First-principles data

We ran SevenNet-l3i5 (machine-learned potential) on tetragonal potassium sodium lithium selenide (KNaLi$_{2}$Se$_{2}$) in P4mm and found that its lowest zone-centre optic mode frequency (negative when imaginary) is 81.88 1/cm.
We ran PET-MAD-S 1.6 (machine-learned potential) on SrMgZn2Ge2 in P-3m1 (-0.8% biaxial strain in the (0001) plane) and found that its mean atomic volume is 21 Å3/atom.
We ran r²SCAN0 on Sr2Ga2Al2TeS7 in Cm (+1.2% uniaxial strain along [100]) and found that its calculated lowest direct bandgap is 4.709 eV.
We ran sX-LDA on tetragonal HfZr$_{2}$Cu intermetallic in P4/mmm (+0.8% (001) biaxial strain) and found that its calculated bandgap is 0.0 eV.
We ran HSE06 on monoclinic In$_{2}$PSb in Cm and found that its mean atomic volume is 30 Å3/atom.
We ran PET-OMAD-S (machine-learned potential) on orthorhombic cesium palladium telluride (Cs$_{2}$PdTe$_{2}$) in Immm (remark: without LO-TO splitting) and found that its ω$_{max}$(Γ) is 198 1/cm.
We ran PBEsol on orthorhombic gadolinium scandium oxide in Pnma ([100] axis strained by +3%, remaining dimensions unchanged) and found that its lowest zone-centre optic mode frequency (negative when imaginary) is 76.69 1/cm.
We ran PBEsol on tetragonal manganese carbide (Mn$_{2}$C) in I4/mcm (remark: without LO-TO splitting) and found that its ω$_{max}$(Γ) is 506 1/cm.
When tetragonal lithium rhodium nickel carbide (LiRh$_{2}$NiC) in P4/mmm (in the unit cell of MgRh$_{2}$NiC) is calculated with rev-vdW-DF2, the total magnetic moment per atom is 0.0 μB/atom.
We ran PET-OMat-S (machine-learned potential) on cubic Zr$_{2}$CrAu intermetallic in Fm$\bar{3}$m (remark: without LO-TO splitting) and found that its ω$_{max}$(Γ) is 178 1/cm.
When tetragonal LuSeF in P4/nmm is calculated with PBEsol, the lowest zone-centre optic mode frequency (negative when imaginary) is 76.15 1/cm, the average lattice thermal conductivity at 300 K is 3.290 W/mK, the lattice thermal conductivity κ$_{⊥}$ (normal to c) at 300 K is 3.826 W/mK, the lattice contribution to the c-axis thermal conductivity at 300 K is 2.218 W/mK and the average κ$_{L}$ at 300 K (isotopically pure) is 3.323 W/mK.
We ran AK13 on monoclinic magnesium hexafluorostannate in C2/m (remark: doubtful) and found that its harmonic mean of the directional hole effective masses is 4.071 mₑ.
We ran r2SCAN on orthorhombic Pb$_{3}$Ge$_{2}$Se$_{2}$Te$_{3}$ in Imm2 (in the unit cell of Pb$_{3}$Sn$_{2}$Se$_{2}$Te$_{3}$) and found that its lowest zone-centre optic mode frequency (negative when imaginary) is -120.4 1/cm.
When monoclinic scandium rubidium copper oxide (Sc$_{3}$RbCu$_{2}$O$_{6}$) in C2/m is calculated with HSE06, the absorption edge at α = 10 μm⁻¹ is 4.794 eV, the reflectance R at λ = 589 nm is 10.74 %, the RI at 589 nm is 1.975, the absorption index k at 589 nm is 0.000, the RI at 193 nm is 2.198 and the absorption index k at 193 nm is 0.770.
When orthorhombic palladium diantimonide in Pnnm ([010] axis strained uniaxially by +1.2%) is calculated with vdW-DF3-opt2, the mean density of states in a window of roughly ±0.2 eV centred on E$_{F}$ is 0.405 states/eV per atom, the elastic strain energy is 1.401 meV atom⁻¹ and the uniaxial stress σ (positive in tension) is 1.486 GPa.
We ran r2SCAN on rhombohedral nickel monoxide in R$\bar{3}$m and found that its largest single-site spin moment (m$_{max}$) is 1.556 μ_B. Experiment gives it an ordered moment of 1.8 μB (NaCl type, rhombohedrally distorted, for Ni).